Relaxed structures from a DFT study of atomic Si adsorbed on Rh(211) precovered with 3.7 Si per nm²

They can include metastable forms and reference structures, such as a clean host or a free molecule. Learned potentials proposed many of the starting structures, and made any amorphous part.

A slab (Rh72Si5), relaxed in rev-vdW-DF2 with the first 36 atoms held:
77
Lattice="10.4379 0 0 -2.0876 10.227 0 0 0 22.5" pbc="T T F"
Rh 9.394 0.852 6
Rh 7.307 2.557 6
Rh 5.219 4.261 6
Rh 3.131 5.966 6
Rh 1.044 7.67 6
Rh -1.044 9.375 6
Rh 3.479 0 6.778
Rh 1.392 1.704 6.778
Rh -0.696 3.409 6.778
Rh 7.654 5.114 6.778
Rh 5.567 6.818 6.778
Rh 3.479 8.523 6.778
Rh 5.915 0.852 7.556
Rh 3.827 2.557 7.556
Rh 1.74 4.261 7.556
Rh -0.348 5.966 7.556
Rh 8.002 7.67 7.556
Rh 5.915 9.375 7.556
Rh 0 0 8.334
Rh 8.35 1.704 8.334
Rh 6.263 3.409 8.334
Rh 4.175 5.114 8.334
Rh 2.088 6.818 8.334
Rh 0 8.523 8.334
Rh 2.436 0.852 9.112
Rh 0.348 2.557 9.112
Rh 8.698 4.261 9.112
Rh 6.611 5.966 9.112
Rh 4.523 7.67 9.112
Rh 2.436 9.375 9.112
Rh 6.959 0 9.89
Rh 4.871 1.704 9.89
Rh 2.783 3.409 9.89
Rh 0.696 5.114 9.89
Rh -1.392 6.818 9.89
Rh 6.959 8.523 9.89
Rh 9.399 0.835 10.602
Rh 7.303 2.542 10.588
Rh 5.208 4.248 10.584
Rh 3.118 5.959 10.588
Rh 1.026 7.672 10.602
Rh -1.056 9.36 10.583
Rh 1.374 1.69 11.44
Rh 7.639 5.093 11.448
Rh 5.55 6.798 11.448
Rh 1.381 10.207 11.44
Rh 9.728 3.391 11.453
Rh 3.464 8.505 11.453
Rh 5.905 0.829 12.218
Rh 3.825 2.554 12.207
Rh 1.719 4.247 12.218
Rh -0.362 5.947 12.203
Rh 7.993 7.658 12.197
Rh 5.899 9.357 12.203
Rh 8.375 1.703 12.937
Rh 6.279 3.41 12.919
Rh 4.173 5.129 12.919
Rh 2.081 6.842 12.937
Rh -0.03 8.555 12.957
Rh -2.049 10.204 12.957
Rh 2.461 0.883 13.74
Rh 0.333 2.493 13.874
Rh 8.674 4.22 13.892
Rh 6.56 5.903 13.885
Rh 4.487 7.638 13.892
Rh 2.376 9.347 13.874
Rh 7.026 0.048 14.544
Rh 0.73 5.189 14.544
Rh 9.023 6.816 14.47
Rh 6.961 8.499 14.47
Rh 4.938 1.774 14.55
Rh 2.838 3.488 14.551
Si 9.41 0.641 14.928
Si 7.276 2.458 14.939
Si 5.152 4.179 14.942
Si 3.041 5.916 14.939
Si 0.834 7.643 14.928

A slab (Rh72Si5), relaxed in rev-vdW-DF2 with the first 36 atoms held:
77
Lattice="10.4379 0 0 -2.0876 10.227 0 0 0 22.5" pbc="T T F"
Rh 9.394 0.852 6
Rh 7.307 2.557 6
Rh 5.219 4.261 6
Rh 3.131 5.966 6
Rh 1.044 7.67 6
Rh -1.044 9.375 6
Rh 3.479 0 6.778
Rh 1.392 1.704 6.778
Rh -0.696 3.409 6.778
Rh 7.654 5.114 6.778
Rh 5.567 6.818 6.778
Rh 3.479 8.523 6.778
Rh 5.915 0.852 7.556
Rh 3.827 2.557 7.556
Rh 1.74 4.261 7.556
Rh -0.348 5.966 7.556
Rh 8.002 7.67 7.556
Rh 5.915 9.375 7.556
Rh 0 0 8.334
Rh 8.35 1.704 8.334
Rh 6.263 3.409 8.334
Rh 4.175 5.114 8.334
Rh 2.088 6.818 8.334
Rh 0 8.523 8.334
Rh 2.436 0.852 9.112
Rh 0.348 2.557 9.112
Rh 8.698 4.261 9.112
Rh 6.611 5.966 9.112
Rh 4.523 7.67 9.112
Rh 2.436 9.375 9.112
Rh 6.959 0 9.89
Rh 4.871 1.704 9.89
Rh 2.783 3.409 9.89
Rh 0.696 5.114 9.89
Rh -1.392 6.818 9.89
Rh 6.959 8.523 9.89
Rh 9.392 0.838 10.614
Rh 7.291 2.552 10.609
Rh 5.201 4.242 10.585
Rh 3.133 5.955 10.608
Rh 1.03 7.666 10.607
Rh -1.06 9.356 10.584
Rh 1.376 1.694 11.422
Rh 9.73 3.397 11.444
Rh 7.638 5.088 11.426
Rh 5.553 6.803 11.434
Rh 1.377 10.2 11.429
Rh 3.467 8.51 11.46
Rh 5.91 0.82 12.209
Rh 3.828 2.553 12.197
Rh 1.721 4.252 12.202
Rh -0.357 5.946 12.204
Rh 7.995 7.67 12.2
Rh 5.901 9.363 12.214
Rh 6.244 3.427 12.949
Rh -2.056 10.219 12.946
Rh 8.368 1.723 12.958
Rh 4.213 5.086 12.96
Rh 2.087 6.835 12.962
Rh -0.026 8.549 12.954
Rh 2.443 0.86 13.723
Rh 6.634 5.966 13.722
Rh 0.336 2.512 13.884
Rh 8.657 4.238 13.884
Rh 4.463 7.565 13.907
Rh 2.374 9.364 13.887
Rh 4.862 1.738 14.477
Rh 2.794 3.392 14.477
Rh 0.734 5.168 14.546
Rh -1.384 6.822 14.482
Rh 7 0.128 14.63
Rh 7.05 8.536 14.578
Si 9.423 0.722 14.9
Si 7.139 2.577 14.938
Si 3.08 5.74 14.909
Si 0.863 7.637 14.925
Si 5.161 8.424 15.919

A slab (Rh72Si5), relaxed in rev-vdW-DF2 with the first 36 atoms held:
77
Lattice="10.4379 0 0 -2.0876 10.227 0 0 0 22.5" pbc="T T F"
Rh 9.394 0.852 6
Rh 7.307 2.557 6
Rh 5.219 4.261 6
Rh 3.131 5.966 6
Rh 1.044 7.67 6
Rh -1.044 9.375 6
Rh 3.479 0 6.778
Rh 1.392 1.704 6.778
Rh -0.696 3.409 6.778
Rh 7.654 5.114 6.778
Rh 5.567 6.818 6.778
Rh 3.479 8.523 6.778
Rh 5.915 0.852 7.556
Rh 3.827 2.557 7.556
Rh 1.74 4.261 7.556
Rh -0.348 5.966 7.556
Rh 8.002 7.67 7.556
Rh 5.915 9.375 7.556
Rh 0 0 8.334
Rh 8.35 1.704 8.334
Rh 6.263 3.409 8.334
Rh 4.175 5.114 8.334
Rh 2.088 6.818 8.334
Rh 0 8.523 8.334
Rh 2.436 0.852 9.112
Rh 0.348 2.557 9.112
Rh 8.698 4.261 9.112
Rh 6.611 5.966 9.112
Rh 4.523 7.67 9.112
Rh 2.436 9.375 9.112
Rh 6.959 0 9.89
Rh 4.871 1.704 9.89
Rh 2.783 3.409 9.89
Rh 0.696 5.114 9.89
Rh -1.392 6.818 9.89
Rh 6.959 8.523 9.89
Rh 9.394 0.839 10.607
Rh 7.294 2.554 10.607
Rh 5.203 4.241 10.587
Rh 3.128 5.949 10.612
Rh 1.028 7.664 10.612
Rh -1.06 9.355 10.586
Rh 1.382 1.68 11.411
Rh 7.632 5.099 11.411
Rh 5.546 6.804 11.423
Rh 3.473 8.514 11.438
Rh 1.382 10.204 11.423
Rh 9.729 3.394 11.46
Rh 5.91 0.835 12.207
Rh 3.826 2.56 12.201
Rh 1.719 4.247 12.215
Rh -0.358 5.942 12.215
Rh 8.006 7.669 12.201
Rh 5.898 9.367 12.208
Rh 2.113 6.849 12.947
Rh -0.017 8.55 12.95
Rh 8.356 1.713 12.956
Rh 6.244 3.447 12.965
Rh 4.206 5.103 12.95
Rh -2.046 10.215 12.964
Rh 2.443 0.863 13.718
Rh 6.62 5.975 13.718
Rh 0.335 2.483 13.931
Rh 8.63 4.236 13.929
Rh 4.508 7.623 13.883
Rh 2.392 9.35 13.883
Rh 4.856 1.715 14.481
Rh 2.843 3.417 14.496
Rh -1.395 6.879 14.496
Rh 6.973 8.511 14.481
Rh 6.998 0.047 14.554
Rh 0.754 5.184 14.62
Si 9.352 0.634 14.916
Si 7.101 2.471 14.918
Si 3.141 5.804 14.914
Si 0.882 7.647 14.914
Si -0.541 3.599 15.798

A slab (Rh72Si5), relaxed in rev-vdW-DF2 with the first 36 atoms held:
77
Lattice="10.4379 0 0 -2.0876 10.227 0 0 0 22.5" pbc="T T F"
Rh 9.394 0.852 6
Rh 7.307 2.557 6
Rh 5.219 4.261 6
Rh 3.131 5.966 6
Rh 1.044 7.67 6
Rh -1.044 9.375 6
Rh 3.479 0 6.778
Rh 1.392 1.704 6.778
Rh -0.696 3.409 6.778
Rh 7.654 5.114 6.778
Rh 5.567 6.818 6.778
Rh 3.479 8.523 6.778
Rh 5.915 0.852 7.556
Rh 3.827 2.557 7.556
Rh 1.74 4.261 7.556
Rh -0.348 5.966 7.556
Rh 8.002 7.67 7.556
Rh 5.915 9.375 7.556
Rh 0 0 8.334
Rh 8.35 1.704 8.334
Rh 6.263 3.409 8.334
Rh 4.175 5.114 8.334
Rh 2.088 6.818 8.334
Rh 0 8.523 8.334
Rh 2.436 0.852 9.112
Rh 0.348 2.557 9.112
Rh 8.698 4.261 9.112
Rh 6.611 5.966 9.112
Rh 4.523 7.67 9.112
Rh 2.436 9.375 9.112
Rh 6.959 0 9.89
Rh 4.871 1.704 9.89
Rh 2.783 3.409 9.89
Rh 0.696 5.114 9.89
Rh -1.392 6.818 9.89
Rh 6.959 8.523 9.89
Rh 9.394 0.835 10.61
Rh 7.292 2.556 10.607
Rh 5.208 4.248 10.587
Rh 3.132 5.952 10.607
Rh 1.026 7.668 10.61
Rh -1.056 9.361 10.588
Rh 1.375 1.694 11.424
Rh 7.652 5.093 11.442
Rh 5.547 6.813 11.442
Rh 3.461 8.5 11.45
Rh 1.384 10.209 11.425
Rh 9.722 3.387 11.45
Rh 5.907 0.827 12.203
Rh 3.826 2.558 12.194
Rh 1.714 4.25 12.204
Rh -0.37 5.94 12.207
Rh 8.004 7.675 12.208
Rh 5.893 9.35 12.207
Rh 8.359 1.708 12.951
Rh 6.238 3.426 12.959
Rh 4.194 5.095 12.958
Rh 2.086 6.831 12.951
Rh -0.025 8.556 12.96
Rh -2.053 10.21 12.958
Rh 2.438 0.859 13.722
Rh 6.57 5.918 13.752
Rh 0.34 2.509 13.884
Rh 8.661 4.21 13.881
Rh 4.477 7.625 13.882
Rh 2.389 9.363 13.883
Rh 6.984 0.073 14.541
Rh 4.859 1.721 14.474
Rh 2.799 3.398 14.474
Rh 0.763 5.156 14.541
Rh -1.307 6.827 14.531
Rh 6.948 8.605 14.532
Si 9.4 0.734 14.932
Si 7.136 2.503 14.924
Si 3.114 5.787 14.924
Si 0.93 7.653 14.933
Si 7.214 6.704 15.817
